Computed values

- orthorhombic KNi₂Se₄V [No. 28]: r2SCAN formation energy -0.79 eV per atom
- tetragonal NaPdSn [No. 121]: r2SCAN formation energy -0.41 eV per atom
- cubic Al₄IrRh₃ [No. 229]: r2SCAN formation energy -1.14 eV per atom
- rhombohedral MnS₂V [No. 166]: r2SCAN formation energy -1.15 eV per atom